DFT results

Ta2Mo3 (R-3m), (0001) surface, 18.5 Å film by PET-OMat-S (machine-learned potential) -> E_surf 3.18 J m⁻²
GdGa2(11-20) slab (P6/mmm, no. 191), 8.4-Å-thick slab by DFT (LDA) (remark: doubtful: it includes the strain energy of another functional's geometry) -> E_surf 1.55 J m⁻²
MoIr2Al(110) slab (P4/mmm, no. 123), 8.0-Å-thick slab by DFT-PBEsol -> E_surf 3.08 J m⁻²
La2Pt3NiIn2(11-20) slab (P3m1, no. 156), 9.1-Å-thick slab by DFT-r2SCAN -> E_surf 1.13 J m⁻²
Hf4ZrC5(100) slab (I4/m, no. 87), 14.6-Å-thick slab by DFT-r2SCAN -> E_surf 2.54 J m⁻²
SrIn8 (I4/mmm), (100) surface, 19.6 Å film by DFT (LDA) (remark: doubtful: it includes the strain energy of another functional's geometry) -> E_surf 0.49 J m⁻²
K2Ag2GeS4(001) slab (Fddd, no. 70), 15.5-Å-thick slab by DFT-HSE06 -> E_surf 0.18 J m⁻²
Co3Pt3Ni(11-20) slab (R3m, no. 160), 5.3-Å-thick slab by DFT-PBEsol -> E_surf 2.37 J m⁻²
Sr3Cr2O8 (C2), (100) surface, 4.3 Å film by DFT-r2SCAN -> E_surf 0.88 J m⁻²
Co2Pt4Ni3(001) slab (C2/m, no. 12), 12.8-Å-thick slab by DFT-PBEsol -> E_surf 1.53 J m⁻²
SrBe2N2 (I4/mcm), (100) surface, 8.4 Å film by DFT-PBEsol -> E_surf 2.25 J m⁻²
Sc2FePt (P4/mmm), (110) surface, 11.2 Å film by PET-OMat-S (machine-learned potential) -> E_surf 1.42 J m⁻²